Computed values

When MnNiAs [Pnma] is calculated with DFT (r2SCAN), the formation energy per atom is -0.40 eV per atom.

We ran DFT (r2SCAN) on Rh2BiSb [Pmn21] and found that its cell volume per atom is 19.6 A^3/atom.

We ran r2SCAN+rVV10 on F6 Pu1 Rb2 [R-3m, no. 166] and found that its formation energy per atom is -3.47 eV per atom.

When As2 Cu5 Ge1 Mn2 [I4/mmm, no. 139] is calculated with r2SCAN+rVV10, the formation energy per atom is -0.14 eV per atom.

We ran DFT (r2SCAN) on V4CrIrSi2 [Pm] and found that its largest atomic magnetic moment is 1.17 μ_B, its saturation magnetization is 0.04 T and its magnitude of the spin polarisation P at the Fermi energy is 8 %.

We ran DFT (PBEsol) on Cu1 K1 Rb2 Se2 [R3m, no. 160] and found that its formation energy per atom is -0.85 eV per atom.

When Ir15 Mo4 P1 [R-3m, no. 166] is calculated with DFT (r2SCAN), the cell volume per atom is 14.3 A^3/atom.

When Cs2 F6 Ga1 Na1 [P-3m1, no. 164] is calculated with hybrid DFT (HSE06), the calculated smallest valence-to-conduction band separation at the same k-point is 8.28 eV.

We ran r2SCAN+U on In3 O4 P1 [R3, no. 146] and found that its cell volume per atom is 17.8 A^3/atom.

When paraelectric SbSI [Pnma] is calculated with hybrid DFT (HSE06), the calculated smallest valence-to-conduction band separation at the same k-point is 2.39 eV. Measurements on it find a smallest direct gap of 1.88 eV (paraelectric, along c, 298 K, E parallel to c, absorption edge).

When Cr1 Ir3 [Pm-3m, no. 221] is calculated with DFT (PBE), the rigidity modulus is 217.2 GPa and the elastic modulus (E) is 528 GPa.

When Cr1 Mn1 Na1 S4 [Imma, no. 74] is calculated with DFT (PBE), the formation energy per atom is -0.71 eV per atom.

When B2 Cs1 F7 [Fdd2, no. 43] is calculated with DFT (PBE), the net spin moment is 0.00 Bohr magnetons per atom.

We ran DFT (r2SCAN) on Cd1 Cs2 F6 Mn1 [Fm-3m, no. 225] and found that its calculated smallest valence-to-conduction band separation at the same k-point is 2.45 eV.

We ran r2SCAN+U on brownmillerite-type Sr<sub>2</sub>MnAlO<sub>5</sub> and found that its calculated bandgap energy is 1.47 eV.

We ran DFT (r2SCAN) on C1 Sc2 Se1 [R-3m, no. 166] and found that its net spin moment is 0.00 Bohr magnetons per atom.

When Cs1 Cu1 Np1 S1 Se2 [Cmcm, no. 63] is calculated with DFT (r2SCAN), the compression modulus is 33 GPa.

We ran r2SCAN+rVV10 on Be3 N1 O2 Rb1 [Amm2, no. 38] and found that its net spin moment is 0.00 Bohr magnetons per atom.

When Ca2 Ge2 Mg1 [P4/mbm, no. 127] is calculated with DFT (PBE), the density is 3.39 g/cm3, the atomisation energy per atom is 3.09 eV per atom and the total DOS at the Fermi energy is 0.65 per eV per atom.

We ran DFT (r2SCAN) on MgAl2S4 [R3m] and found that its formation energy per atom is -1.35 eV per atom.

When F4 Hg1 Pd1 [I4/mcm, no. 140] is calculated with hybrid DFT (HSE06), the calculated bandgap energy is 2.20 eV.

We ran DFT (r2SCAN) on cesium hexachlorotantalate [P4<sub>2</sub>/mcm, no. 132] and found that its formation energy per atom is -1.81 eV per atom. When CsTaCl6 (phase not stated) is measured, the formation enthalpy is -1410 kJ/mol (single crystal, 298 K).

When Co1 O4 Sr2 [P2<sub>1</sub>, no. 4] is calculated with DFT (r2SCAN), the calculated bandgap energy is 1.44 eV.

When Ag1 Au1 Ba2 Bi2 [Pmmn, no. 59] is calculated with DFT (r2SCAN), the formation energy per atom is -0.86 eV per atom.

When Cl1 Eu2 P1 [R-3m, no. 166] is calculated with r2SCAN+rVV10, the density is 5.81 g/cm3, the decomposition energy ΔE<sub>d</sub> (compound minus competing phases) is -38 meV atom⁻¹, the atomisation energy per atom is 4.40 eV per atom and the total DOS at the Fermi energy is 0.41 per eV per atom.

We ran DFT (r2SCAN) on F4 Mo1 Rb1 [C2, no. 5] and found that its density is 3.30 g/cm3, its decomposition energy ΔE<sub>d</sub> (compound minus competing phases) is 75 meV atom⁻¹ and its atomisation energy per atom is 4.38 eV per atom.

When ferric oxide [C2, no. 5] is calculated with r2SCAN+U, the net spin moment is 0.29 Bohr magnetons per atom. Measurements on Fe2O3 (γ) find a saturation moment per atom of 0.46 μB.

We ran DFT (PBE) on Os1 W1 [P-6m2, no. 187] and found that its formation energy per atom is 0.10 eV per atom.

When Bi1 Br2 Cu1 Te1 [P3m1, no. 156] is calculated with HSEsol, the cell volume per atom is 30.1 A^3/atom.

When Hg1 Li1 Na1 S2 [P3m1, no. 156] is calculated with DFT (r2SCAN), the ion-clamped dielectric constant (r²SCAN) is 5.59.

We ran DFT (PBE) on PrPdSn [Pnma] and found that its density is 8.37 g/cm3 and its total DOS at the Fermi energy is 0.73 per eV per atom.

When HfTa4B4C [Immm] is calculated with DFT (PBE), the formation energy per atom is -0.80 eV per atom.